When the (11-20) facet of trigonal Ga2BP3 (P3m1, no. 156) (film 7.3 angstroms in thickness) is calculated with WC, the electron affinity (EA) is 4.47 eV.
When the (10-10) facet of rhombohedral IrAlF6 (R-3, no. 148) (film 7.1 angstroms in thickness) is calculated with vdW-DF2, the electron affinity (EA) is 6.97 eV.
We ran HSE06+D3(BJ) on a sheet of monoclinic Hf2VS4Se2 (C2/m, no. 12) (2-layer slab) (remark: doubtful) and found that its electron affinity (EA) is 5.69 eV.
We ran EV93 on the (010) facet of orthorhombic BaAg2VS4 (I222, no. 23) (film 7.0 angstroms in thickness) and found that its electron affinity (EA) is 4.17 eV.
We ran BEEF-vdW on the (110) surface of MgY2Te4 (C2/m) (12.2 Å film) and found that its electron affinity (EA) is 4.05 eV.
When a sheet of BiTe2 (C2/m) (3 layers) is calculated with rVV10, the electron affinity (EA) is 4.23 eV.
We ran optB88-vdW on the (11-20) facet of rhombohedral CaZnSbH (R-3m, no. 166) (film 6.5 angstroms in thickness) and found that its electron affinity (EA) is 3.20 eV.
We ran r²SCAN on the (11-20) facet of hexagonal RbAlPH (P6_3mc, no. 186) (film 7.9 angstroms in thickness) and found that its electron affinity (EA) is 1.62 eV.
We ran LDA on the (110) facet of cubic Rb2LiAlH6 (Fm-3m, no. 225) (film 8.4 angstroms in thickness) and found that its electron affinity (EA) is 2.37 eV.
We ran r²SCAN on the (001) facet of orthorhombic Sc2S3 (Fddd, no. 70) (film 21.8 angstroms in thickness) and found that its electron affinity (EA) is 4.22 eV.
When a sheet of monoclinic CuF3 (C2/m, no. 12) (2-layer slab) is calculated with r2SCAN+D4, the electron affinity (EA) is 8.45 eV.
When a neutral Sb-on-Te antisite (4-fold site) in a sheet of Sb2Te5 (35-atom cell) is calculated with SOGGA, the electron affinity (EA) is 4.90 eV.
When the (110) facet of tetragonal ordered GaP0.5Sb0.5 (I-42d, no. 122) (film 12.3 angstroms in thickness) is calculated with r²SCAN, the electron affinity (EA) is 4.02 eV.
We ran vdW-DF2 on the (100) surface of Cd5Se2Te3 (Imm2) (9.0 Å film) and found that its electron affinity (EA) is 4.55 eV.
When the (11-20) facet of rhombohedral ordered CdS0.75Te0.25 (R3m, no. 160) (film 10.6 angstroms in thickness) is calculated with BLYP+D3, the electron affinity (EA) is 3.71 eV.
When the (10-10) facet of trigonal Al2GaB3N6 (P31m, no. 157) (film 12.8 angstroms in thickness) is calculated with LDA, the electron affinity (EA) is 2.69 eV.